First-principles data

Compound & Space group & Method & Refractive index at long wavelengths & Electronic permittivity & Refractive index at 589 nm & Birefringence at long wavelengths & Birefringence at 589 nm & Abbe number \\
\hline
NaNiAlF6 & P42nm & r2SCAN+U shifted to the HSE06 gap & 1.42 & 2.02 & 1.43 & 0.019 & 0.020 & 98 \\